At the BEEF-vdW level, the (11-20) surface of Pd2Te3 [R-3] (10.6 Å film) shows a work function of 5.13 eV.

According to DFT-PBEsol, a LaHfGe3(11-20) slab [P6_3/mmc] (9.6-Å-thick slab) has a work function of 4.13 eV.

At the DFT-PBEsol level, a (110) film of Sr4RhAg2 (about 13 Å thick (on the ordered crystal's own axes)) shows a work function of 2.64 eV.

At the DFT-HSE06 level, the (11-20) surface of Mo4C3 [R3m] (6.0 Å film) shows a work function of 4.27 eV.

At the DFT-r2SCAN level, the (010) surface of Au2Ag7Ga2 [C2/m] (4.0 Å film) (remark: doubtful) shows a work function of 4.25 eV.

According to DFT-HSE06, the (100) surface of Sn2HgBi2 [P4/mbm] (4.3 Å film) has a work function of 3.98 eV.

According to HSE12s, the (110) surface of RhAuCuZn [F-43m] (6.4 Å film) (remark: doubtful) has a work function of 4.74 eV.

At the HSEsol level, a RuPt(110) slab [P4/nmm] (7.6-Å-thick slab) shows a work function of 5.44 eV.

According to r2SCAN+SOC, a HfPtPdCu(100) slab [I-4m2] (9.9-Å-thick slab) has a work function of 4.44 eV.

According to DFT-PBEsol, a V4WIr5(110) slab [P4/mmm] (7.7-Å-thick slab) has a work function of 4.93 eV.

According to DFT-PBEsol, the (11-20) surface of MgHf2C [R3m] (9.8 Å film) has a work function of 3.34 eV.

According to r2SCAN+rVV10, a TaV2Fe3(101) slab [P4/mmm] (10.7-Å-thick slab) has a work function of 3.99 eV.

At the DFT-HSE06 level, a film with its surfaces parallel to the (100) planes of Rh2CoSe6 (~9 Å thick, indexed on the ordered crystal's axes) shows a work function of 5.16 eV.

According to DFT-r2SCAN, a B2 BeCu(110) slab (20.7-Å-thick slab) has a work function of 5.14 eV.

At the DFT-HSE06 level, the (001) surface of Ga-III [I4/mmm] (11.2 Å film) shows a work function of 4.05 eV. Measurements on Ga (Cmce) find a work function of 4.12 eV (photoelectric).

According to DFT-HSE06, an IrRh4(110) slab [I4/m] (4.2-Å-thick slab) has a work function of 4.24 eV.